First-principles data

HfO2 (polar orthorhombic, No. 29) doped with Gd on 6.25% of cation sites and F on 3.12% of anion sites, stress-free, one quasi-random Hf30Gd2O62F2 cell, uniform polarization reversal with the polar and spacer layers swapping roles; r²SCAN+rVV10 (remark: not checked against measurements; another path to the same state is lower); switching barrier Eb 94.8 meV per formula unit
Ca and Zr co-doped wurtzite Al0.75Sc0.25N (8.33% and 8.33% of cation sites, respectively), stress-free, one quasi-random Al28Sc12Zr4Ca4N48 cell, uniform polarization reversal through the layered hexagonal structure; r2SCAN (remark: not checked against measurements); switching barrier Eb 91.5 meV per formula unit; energy offset of the reversed-polarization state from the starting state, without dopant migration 8.6 meV per formula unit; spontaneous polarisation along c, taken as half the switched charge 102.3 μC/cm²
wurtzite Zn0.67Mg0.33O doped with Ga (4.17% of cation sites), charge-compensated by cation vacancies (2.08% of cation sites), stress-free, one quasi-random Zn29Mg16Ga2O48 cell, uniform polarization reversal through the layered hexagonal structure; LDA (remark: not checked against measurements); switching barrier Eb 41.2 meV per formula unit; energy offset of the reversed-polarization state from the starting state, without dopant migration -1.6 meV per formula unit
Zn and Ge co-doped wurtzite GaN (12.5% and 12.5% of cation sites, respectively), stress-free, one quasi-random Ga36Zn6Ge6N48 cell, lowest unconstrained path found for polarization reversal in 48 formula units; HSE06 on r²SCAN+rVV10 geometries (remark: not checked against measurements); switching barrier Eb 100.5 meV per formula unit
vacancy-compensated Lu-doped Pca2₁ HfO2, Lu on 6.25% of cation sites and vacancies on 1.56% of O sites, (111) film at -2% biaxial strain, one quasi-random Hf30Lu2O63 cell, uniform polarization reversal with the polar and spacer layers swapping roles; LDA (remark: not checked against measurements); switching barrier Eb 56.7 meV per formula unit; energy offset of the reversed-polarization state from the starting state, without dopant migration 17.3 meV per formula unit; spontaneous polarisation along c, taken as half the switched charge 56.5 μC/cm²
Mg and Ti co-doped wurtzite AlN (16.7% and 16.7% of cation sites, respectively), (0001) film at -2% biaxial strain, one quasi-random Al32Mg8Ti8N48 cell, uniform polarization reversal through the layered hexagonal structure; LDA (remark: not checked against measurements); switching barrier Eb 372.8 meV per formula unit; energy offset of the reversed-polarization state from the starting state, without dopant migration -1.3 meV per formula unit; spontaneous polarisation along c, taken as half the switched charge 136.2 μC/cm²
Sc/W co-substituted Pca2₁ ZrO2 (Sc on 6.25% of cation sites, W on 3.12% of cation sites), stress-free, one quasi-random Zr29Sc2WO64 cell, uniform polarization reversal with oxygen crossing the cation planes, through Pbcm; r2SCAN (remark: not checked against measurements); switching barrier Eb 142.7 meV per formula unit; energy offset of the reversed-polarization state from the starting state, without dopant migration 1.8 meV per formula unit; spontaneous polarisation along c, taken as half the switched charge 69.2 μC/cm²
Ca and Ti co-doped wurtzite Al0.67Sc0.33N (4.17% and 4.17% of cation sites, respectively), stress-free, one quasi-random Al28Sc16Ti2Ca2N48 cell, lowest unconstrained path found for polarization reversal in 48 formula units; r2SCAN (remark: not checked against measurements; its saddle is one of uniform reversal); switching barrier Eb 64.6 meV per formula unit